compound & symmetry & case & theory & remark & result \\
\hline
cubic Sc2O3 & - & interstitial Pd atom & DFT-r2SCAN & the spin is unsure; a lower state may be missing & μ_Pd in the PAW sphere at defect charge state q = +2 1.12 μ_B; μ_Pd in the PAW sphere at defect charge state q = +1 0.67 μ_B \\
ZrSiO4 & I4_1/amd & interstitial Pd atom & DFT-r2SCAN & the spin is unsure; a lower state may be missing & μ_Pd in the PAW sphere at defect charge state q = +3 0.56 μ_B; μ_Pd in the PAW sphere at defect charge state q = +1 0.69 μ_B; μ_Pd in the PAW sphere at defect charge state q = -3 0.03 μ_B \\